With r2SCAN, we obtain for the (114) face of Ir2YB2C [I4/mmm, No. 139] a work function Φ of 3.97 eV.

Calculations on CuPt3Y2 [P63/mmc, No. 194] with G0W0 from r2SCAN yield a G0W0 quasiparticle lifetime of electrons 2 eV above the Fermi level of 6.5 fs, a G0W0 electron inelastic mean free path at 2 eV of 1.3 nm, a G0W0 electron inelastic mean free path at 5 eV of 0.4 nm, a quasihole lifetime at 2 eV from one-shot GW of 9.1 fs and a hot-hole inelastic mean free path λh at 2 eV from one-shot GW of 1.7 nm.

Calculations on Ti2NaO4 [Pnma, No. 62] with r2SCAN yield a bulk modulus of 157 GPa.

With Meep, on r2SCAN with the gap of HSE06, we obtain for MgCuS3 [C2/c, No. 15] a wire-grid extinction ratio (ER) at λ = 365 nm of 10.4 dB and a wire-grid polarizer transmittance at 365 nm of 77 %.

With r2SCAN, we obtain for PbCa6O8 [Fm-3m, No. 225] a G of 65 GPa and a tensile modulus of 162 GPa.

With anisotropic Eliashberg theory in PBEsol, we obtain for La4Ga2Sn5 [P2/m] a superconducting critical temperature Tc (anisotropic Migdal–Eliashberg) of 0.0 K.

With r2SCAN, we obtain for the (110) surface of Ti3Sn7O20 [Cmmm] a surface energy σ of 1.27 J m⁻².

With r2SCAN, we obtain for the (520) face of AuBaSi [P213, No. 198] a work function Φ of 3.02 eV.

Calculations on InGeSe [R-3m, No. 166] with DD-RSH-CAM with spin-orbit coupling yield a calculated excess of the smallest direct bandgap over the fundamental bandgap at the DD-RSH-CAM level of 0.00 eV.

Calculations on PbTiB2O6 [R-3, No. 148] with r2SCAN yield a crystal density of 5.42 g/cm³, an E_compound − E_competing phases of 12 meV/atom and an E_coh of 6.27 eV/atom.

Calculations on the (100) face of Ni6MnAs [P4/mmm, No. 123] with r2SCAN+rVV10 yield a work function Φ of 4.58 eV.

Calculations on BiGa8As7 [F-43m, No. 216] with r2SCAN with spin-orbit coupling yield a signed inversion gap at the r2SCAN level (positive if normal, negative if inverted) of 0.01 eV.

Calculations on InZn3CuS5 [C2221, No. 20] with r2SCAN+rVV10 yield a volume per atom of 20.0 Å³ per atom.

Calculations on Ag2YLiSb2 [P-3m1, No. 164] with r2SCAN yield a crystal density of 6.92 g/cm³, an E_compound − E_competing phases of 24 meV/atom, an E_coh of 3.37 eV/atom and an electronic DOS g(EF) of 0.02 per eV per atom.

Calculations on Zn2PtCa [Cmcm, No. 63] with r2SCAN yield a crystal density of 8.07 g/cm³, an E_compound − E_competing phases of 26 meV/atom, an E_coh of 3.33 eV/atom and an electronic DOS g(EF) of 0.49 per eV per atom.

Calculations on PbDy2O2 [I4/mmm] with r2SCAN yield a ΔHf of -2.84 eV/atom.

Calculations on Ge3Te4 [R-3m, No. 166] (temperature: 300) with Boltzmann equation in PET-MAD, on a structure that the potential relaxed and DFT didn't (remark: without scattering by electrons; metallic, and in good metals electrons carry most of the heat; the lattice part leaves out scattering by electrons, so may be too high) yield a directionally averaged lattice contribution to the thermal conductivity at 300 K (MLFF + BTE) of 2.19 W m⁻¹ K⁻¹, a κph at 300 K along the most thermally conductive direction, from the BTE using a machine learning potential (MLP) of 3.03 W m⁻¹ K⁻¹, a lattice thermal conductivity along the least conductive direction at 300 K (BTE, machine-learned potential) of 0.50 W m⁻¹ K⁻¹, a κph anisotropy ratio (max/min, 300 K, MLFF + BTE) of 6.12, an average lattice thermal conductivity without isotope scattering at 300 K from the Boltzmann transport equation with a machine-learned interatomic potential of 2.22 W m⁻¹ K⁻¹ and a lattice thermal conductivity along the a axis at 300 K from the Boltzmann transport equation with a machine learning interatomic potential of 3.03 W m⁻¹ K⁻¹.

Calculations on the (0001) face of SnAl5Ca5 [P-6m2, No. 187] with r2SCAN yield a surface energy σ of 0.62 J m⁻².

Calculations on Ta2Sr3O8 [C2/c, No. 15] with r2SCAN yield a G of 39 GPa and a tensile modulus of 103 GPa.

Calculations on Cd3Mg2Se5 [I-4m2, No. 119] with HSE06 yield a calculated E_gap of 2.19 eV.

Calculations on Y6CN2 [C2/m, No. 12] with r2SCAN yield a crystal density of 4.90 g/cm³, an E_compound − E_competing phases of 42 meV/atom, an E_coh of 5.62 eV/atom and an electronic DOS g(EF) of 0.53 per eV per atom.

Calculations on Ba2MgB2O6 [R-3m, No. 166] (gap: HSE06, wavelength: 420, thickness: 500) with an independent-particle absorption spectrum (r2SCAN, shifted to HSE06's gap) yield a calculated blueshift of the optical absorption onset from the electronic band gap of 0.60 eV, a n(420 nm) of 1.82 and a 420 nm birefringence of 0.093.

Calculations on IrLa5Se4 [I4/mmm, No. 139] with r2SCAN yield an intermediate-to-maximum principal plasma frequency ratio of 1, a solar absorption efficiency of a flat surface of 57 %, a light transmittance τv of a layer of thickness 10 nm under daylight illumination of 61 %, a −Re(ε)/Im(ε) at a wavelength of 633 nm of 0.00, an optical reflectivity at a wavelength of 633 nm of 22 % and a reflectance difference between polarizations at 633 nm of 13 points.

Calculations on Ga4CdSb4S [R3m, No. 160] (temperature: 300, mass of: Sb, mass: 74.9) with Boltzmann equation in r2SCAN+rVV10, with Sb's mass set to 74.9 yield a r2SCAN Boltzmann-transport lattice thermal conductivity κ_lat at 300 K, averaged over x, y and z, with the mass of one element artificially changed of 11.56 W m⁻¹ K⁻¹, a lattice thermal conductivity along the most conductive direction at 300 K (BTE, r2SCAN, atomic mass of one element changed) of 13.45 W m⁻¹ K⁻¹, a r2SCAN BTE phonon thermal conductivity κph in the direction of poorest heat conduction at 300 K, with one element assigned a different mass of 7.77 W m⁻¹ K⁻¹, a r2SCAN-BTE phonon thermal conductivity anisotropy factor (highest/lowest direction) at 300 K after changing the atomic mass of one element of 1.73, a mean phonon thermal conductivity of the isotopically pure crystal at 300 K from the Boltzmann transport equation in r2SCAN, with the mass of one element altered of 11.78 W m⁻¹ K⁻¹ and an average phonon linewidth-to-frequency ratio at 300 K from the r2SCAN Boltzmann transport equation with the mass of one element modified of 1.01 %.